DFT results

r2SCAN+SOC gives SrSc$_{2}$Ni$_{9}$ in R$\bar{3}$m a magnetic anisotropy constant of -0.23 MJ/m³ and a magnetic anisotropy energy of -0.026 meV per magnetic atom.
r2SCAN+SOC predicts that conduction-band electrons in Li$_{2}$BaCd$_{2}$Ge$_{2}$ in R$\bar{3}$m (remark: The undoped crystal's own electrons and holes change the coefficient by 10 μV/K or more up to 10²¹ per cm³ at 300 K, up to 10²¹ at 600 K and up to 10²¹ at 900 K, and the second set's often at heavier doping and lower temperature too. Those values hang on the overlap, and on giving electrons and holes the same relaxation time. r2SCAN can close a real gap. HSE06 gives these bands no gap) has a Seebeck coefficient at 300 K (doping 1e+21 per cm³) of -7 μV/K.
DD-RSH-CAM predicts that a bismuth-site vacancy (V$_{Bi}$) in Ca$_{5}$Bi$_{3}$F in I4/mcm (Wyckoff site 8h, x = 0.34, y = 0.84, z = 0) (remark: further charges may be stable) has a transition level above valence band (+2/+1) of 0.05 eV, a transition level below conduction band (+2/+1) of 0.37 eV, a transition level above valence band (+1/0) of 0.42 eV and a transition level below conduction band (+1/0) of 0.00 eV.
r2SCAN+rVV10 gives TeF$_{4}$ (tellurium tetrafluoride) in P2$_{1}$2$_{1}$2$_{1}$ a rms displacement at 298 K (Te, a) of 0.122 Å, a rms displacement at 298 K (Te, b) of 0.110 Å, a rms displacement at 298 K (Te, c) of 0.113 Å, a rms displacement at 298 K (F, a) of 0.158 Å, a rms displacement at 298 K (F, b) of 0.157 Å and a rms displacement at 298 K (F, c) of 0.158 Å.
r²SCAN gives Ti3IrAl2N in Fd-3m a field gradient Vzz (Ir) of 7.53 ×10²¹ V/m² and a field gradient's asymmetry (Ir) of 0.00.
r²SCAN gives Ca$_{5}$GaSi$_{2}$ in I4/mcm a field gradient Vzz (Ga) of -3.60 ×10²¹ V/m², a field gradient's asymmetry (Ga) of 0.00, a quadrupole coupling size (Ga) of 14.9 MHz and a highest NQR line (Ga) of 7.45 MHz.
r2SCAN+U gives AuCrO$_{4}$ in P2$_{1}$/m a field gradient Vzz (Au) of 10.9 ×10²¹ V/m², a field gradient's asymmetry (Au) of 0.16, a quadrupole coupling size (Au) of 144 MHz and a highest NQR line (Au) of 72.4 MHz.
r2SCAN+rVV10 with HSE06 band edges gives Fm-3m PbS(100) on I-42d CdSnP2(100) (remark: this method missed its lab check) a conduction offset (film less substrate) of 0.39 eV.